Computed values

When orthorhombic Cs3TaSnAs4 (Cmc21) is calculated with r2SCAN, the formation energy is -0.55 eV per atom.
When BaLa4PtSi4 (Cmcm) is calculated with r2SCAN, the formation energy is -0.82 eV per atom.
When Ra2ZrTiO6 (P4mm) is calculated with r2SCANh, the formation energy is -3.42 eV per atom.
We ran r2SCAN on cubic aluminum monophosphide (Pm-3n) and found that its formation energy is -0.54 eV per atom. In the lab, AlP (F-43m) shows a formation enthalpy of -166.5 kJ/mol, or -0.8628 eV/atom (single crystal, 298 K).
We ran r2SCAN on rhombohedral sodium nickel trifluoride (R3) and found that its formation energy is -2.56 eV per atom.
We ran r2SCAN on Cs2CdGeBr6 (P4mm) and found that its formation energy is -1.35 eV per atom.
We ran r2SCAN on cubic TiCoRhSn (F-43m) and found that its formation energy is -0.57 eV per atom.
When 3R-zirconium(II) chloride is calculated with r2SCAN+rVV10, the formation energy is -2.04 eV per atom. When ZrCl2 (phase not stated) is measured, the formation enthalpy is -502 kJ/mol (298.15 K).
We ran r2SCAN on orthorhombic SrNi4CuSi3 (Cmcm) (spin-paired calculation) and found that its formation energy is -0.49 eV per atom.
We ran PBE on CsBaBi (F-43m) and found that its formation energy is -0.59 eV per atom.
We ran HSE06 on rhombohedral AuGaO2 (R-3m) and found that its formation energy is -1.19 eV per atom.
We ran r2SCAN on monoclinic Na3NiO3 (Cc) and found that its formation energy is -1.34 eV per atom.
We ran r2SCAN on titanite-type CaGe2O5 (C2/c) and found that its formation energy is -2.28 eV per atom.
When tetragonal Mn3Co4Ga (P4/mmm) is calculated with r2SCAN, the formation energy is -0.16 eV per atom.
We ran r2SCAN+rVV10 on monoclinic AgVP2Se6 (C2) and found that its formation energy is -0.38 eV per atom.
When hexagonal Ca2EuB6 (P6/mmm) is calculated with r2SCAN, the formation energy is -0.20 eV per atom.
When RbBaAuC4 (R3m) is calculated with r2SCAN, the formation energy is 0.15 eV per atom.
When hexagonal Co6IrPd (P-6m2) is calculated with r2SCAN, the formation energy is 0.02 eV per atom.
We ran r2SCAN+rVV10 on tetragonal CsMn2AsPo (I4mm) and found that its formation energy is -0.68 eV per atom.
When hexagonal Ti2CSb (P63/mmc) is calculated with r2SCAN, the formation energy is -0.77 eV per atom.
We ran r2SCAN+rVV10 on tetragonal TlAgS (P4/nmm) and found that its formation energy is -0.27 eV per atom. In experiments on TlAgS (phase not stated), the formation enthalpy is -73.3 kJ/mol (298 K, EMF).
When monoclinic RbLaGeS4 (P21) is calculated with r2SCAN+rVV10, the formation energy is -1.54 eV per atom.
We ran r2SCAN on trigonal HgTa2O6 (P-31m) and found that its formation energy is -2.46 eV per atom.
We ran r2SCAN on monoclinic Cs2NaFe2S4 (C2) and found that its formation energy is -1.12 eV per atom.
When cubic cesium magnesium ferrocyanide (Fm-3m) is calculated with r2SCAN, the formation energy is -0.41 eV per atom.
When K3Na(SO4)2 (P-3m1) is calculated with r2SCAN, the formation energy is -2.03 eV per atom.
We ran r2SCAN+rVV10 on rhombohedral dysprosium sesquisulfide (R-3c) and found that its formation energy is -2.40 eV per atom.
When orthorhombic Hf2NbRe3 (Amm2) is calculated with r2SCAN, the formation energy is -0.38 eV per atom.
We ran r2SCAN on trigonal Ra2SiO4 (P3m1) and found that its formation energy is -2.84 eV per atom.
When triclinic AuSnF8 (P-1) (spin-paired calculation) is calculated with r2SCAN, the formation energy is -1.78 eV per atom.
We ran r2SCAN+rVV10 on tetragonal CsAu2P (I41/amd) and found that its formation energy is -0.44 eV per atom.
We ran PBE on P (P6/mmm) and found that its formation energy is 0.44 eV per atom. Measurements on P (phase not stated) find a formation enthalpy of -4.2 kcal/mol, or -0.182 eV/atom (relative to solid P4).